First-principles data

1. SnCoLa$_3$ (Pm-3m): DFT-r2SCAN lowest optical phonon at the zone centre (negative if imaginary) 60.22 cm⁻¹